Calculations on Ga on Al's site next to Y on Al's site in α-Al2O3 [R-3c] (charge +1, spin 1/2, about C1 symmetry, nucleus: Al with 6 O at 1.83 to 1.95 Å, 1.93 Å from the atom with the most spin) with r²SCAN on HSE06 geometries yield a quadrupole coupling eQVzz/h of ²⁷Al of 2.78 MHz and a net spin on the atom (in its Voronoi cell) of -0.004 electrons. Calculations on a Zn atom (bonded to 4 O at 1.98 to 2.22 Å; 2.5 Å from the defect's centre; 1.2 Å into the amorphous Al2O3 from the interface) at N on O's site with added H (charge +5; spin moment 1 μB; 1.1 Å into the amorphous InGaZn4O7 from the interface) in a stack of all-amorphous Al₂O₃-on-InGaZn₄O₇ stack with HSE06 (remark: one small model of the interface; includes a wider rearrangement of the stack; atoms move off their sites) yield an intrinsic-atomic-orbital (IAO) charge of Zn (ground state) of 1.54 e. With ωB97X-D3(BJ), we obtain for the transition state of the gas-phase protolysis Ni(CH2CHCH2)Cp + CH3CH(CH3)OH → Ni(CH3CH(CH3)O)Cp + CH3CHCH2 (on the triplet potential energy surface) a magnitude of the imaginary frequency of 1453 cm-1, a total Hirshfeld charge on the first reactant's atoms of 0.03 e and a net spin population on the first reactant's atoms of 1.88. With RPBE, we obtain for a single Pd adatom at an A step (with a square microfacet) of Ru(0001) an energy at the step's foot relative to the terrace of -0.795 eV. Calculations on the reaction Ni(CH2CHCH2)(Cp)* → Ni(CH2CHCH)(Cp)* + H* on Ni/Si-terminated NiSi(111) precovered with 1.7 CH2CHCH2 per nm² (in-plane cell area 1.16 nm²) with harmonic transition-state theory on r²SCAN+rVV10//rev-vdW-DF2 (remark: the same calculation in rev-vdW-DF2 missed its lab check on clean surfaces' barriers; may be too fast, as any rise to the separated fragments isn't counted) yield a log10 of the forward rate constant in s⁻¹ (200 °C) of 2.8, a log10 of the forward rate constant in s⁻¹ (300 °C) of 4.7, a log10 of the forward rate constant in s⁻¹ (400 °C) of 6.0 and a log10 of the reaction probability per collision from the gas (300 °C, if the layer doesn't block it) of 0.0. Calculations on an O atom (bonded to 2 Ga and 1 Zn at 1.85 to 1.96 Å) in a-In–Ga–Zn–O with cation ratio In:Ga:Zn = 1:2:1 (pristine, quenched model 8) with r²SCAN with semicore states (remark: such values missed their lab check; a learned potential made the glass) yield a quadrupole coupling C_Q of ¹⁷O of 5.55 MHz. With r²SCAN+rVV10, we obtain for the band of the bend of NH bonded to Hf and two Si (the higher in wavenumber of 2 such; one mode per cell) at the reacting site after the step N-H* + Hf(NMe2)4 → N-Hf(NMe2)3* + HNMe2 on NH₂/NH-terminated amorphous Si₃N₄ (4.3 NH₂/nm², 4.3 NH/nm²) (in-plane cell area of 1.2 nm²) (remark: not checked against measurements; one small patch, and a learned potential made the glass; the product may have lower forms) an infrared intensity (per cell, field normal to the surface) of 0.1 km/mol. Calculations on the V_Ti–F complex in Ti₂AlN [P6₃/mmc] with PBEsol on rescaled r²SCAN geometries (remark: not checked against measurements) yield a log10 of the vacancies per host atom needed to trap half of the F (100 °C) of -13.0, a log10 of the vacancies per host atom needed to trap half of the F (400 °C) of -7.5 and a log10 of the vacancies per host atom needed to trap half of the F (800 °C) of -4.9. Calculations on the band of the antisymmetric Ti-Cl stretch of Cl bonded to Hf and Ti (mixed with the antisymmetric Hf-O stretch of OH bonded to two Hf; one mode per cell) at the reacting site after the step O-H* + TiCl4 → O-TiCl3* + HCl on HfO₂(1̄11) (monoclinic, hydroxylated, terminal OH 2.3/nm², bridging OH 2.3/nm²) (in-plane cell area of 1.3 nm²) with PBEsol (remark: such values missed their lab check in r2SCAN+rVV10; the product may have lower forms; less sure, as it couples to atoms that were held) yield a harmonic wavenumber of 398 cm-1. With HSE06 on r²SCAN geometries, we obtain for an extra scandium atom in sp² amorphous BN (E_F at midgap) (remark: not checked against measurements; the glass is a bond-switching model; the guest binds to a flaw of the glass in some cells; an electronic state is unsure) a most stable charge state of 1 e. With HSE06-D3(BJ)//r²SCAN+rVV10, we obtain for the etch step (*O)SiF3 + HCl(g) → *OH + SiClF3(g) (HCl breaking the last Si-O back bond; once the site has reacted with 2 HF; the site also has a dative bond to *NH2) on a-Si₂N₂O with coverages of 1.7 nm⁻² for NH₂, 3.4 nm⁻² for OH and 3.4 nm⁻² for NH (the Si atom with initial neighbours F 1.64 Å, F 1.64 Å, F 1.67 Å, N 1.75 Å, O 1.77 Å, cleaving its 1.77 Å bond, 1.18 nm² slab cell) (remark: its edge-sharing tetrahedra may be unusually reactive; one patch of a glass that a learned potential made; one site of one small amorphous model; the reference surface relaxed to a lower form; the surface is metastable, as it has a lower form) a computed gap of the thin slab with its surface states (after the step, with any gaseous product gone) of 4.93 eV, a highest occupied level of the slab (after the step, with any gaseous product gone, relative to vacuum) of -5.92 eV and a lowest unoccupied level of the slab (after the step, with any gaseous product gone, relative to vacuum) of -0.99 eV. With r²SCAN+rVV10, we obtain for La,Ta-codoped polar orthorhombic ZrO₂ (Pca2₁) with 6.25% La and 6.25% Ta on the cation sites (biaxially strained (-2%) (001) film, single Zr₂₈La₂Ta₂O₆₄ SQS, coherent polarization reversal, O-crossing path through Pbcm (cation planes traversed)) a volume per cation site (at the transition state) of 33.36 Å³ and a computed band gap (at the transition state) of 4.0 eV. Calculations on an O atom (bonded to 4 Zn; to 5 Zn without the defect; 2.54 Å from the defect) at an O vacancy (charge +2; the missing O was bonded to 1 Ga and 2 Zn; nearest metals Ga at 2.4 Å, Zn at 2.7 Å, Zn at 2.7 Å, Zn at 2.7 Å and Zn at 2.8 Å) in amorphous gallium zinc oxide with an atomic Ga:Zn ratio of 1:5 with r²SCAN (remark: such values missed their lab check; a learned potential made the glass) yield a quadrupole coupling C_Q of ¹⁷O of -2.31 MHz and a field-gradient asymmetry η of 0.88. Calculations on interstitial F in RuO2 [P42/mnm] (under 1 bar each of HF and H2, if no compound forms) with r²SCAN (remark: not checked against measurements; run without spin, though r2SCAN would give the crystal moments) yield a log10 of the solubility in F atoms per host atom (100 °C) of -65.4, a log10 of the solubility in F atoms per host atom (400 °C) of -38.1 and a log10 of the solubility in F atoms per host atom (800 °C) of -25.3. Calculations on the reaction SiH₂I* → SiH₂* + I* on Si-terminated ZrSi₂(021) (axes c < a < b) with rev-vdW-DF2 yield a Si-I distance in the transition state (breaking bond) of 3.25 Å, a magnitude of the transition state's imaginary frequency (rigid slab) of 94 cm-1, a net Bader charge on the adsorbate in the transition state of -0.77 e and a zero-point correction to the forward barrier of -0.06 eV. With HSE06, we obtain for Nᵢ in monoclinic zirconia (N↑ − N↓ equivalent to 1 μB at q = -2 and 0 μB at q = -3) (remark: one charge is never the lowest (negative U); the host also self-traps holes; such energies were too low in their lab check) a vertical emission energy if radiative (hole capture at charge -3) of 1.15 eV and a vertical photoionization energy (hole release from charge -2) of 4.63 eV.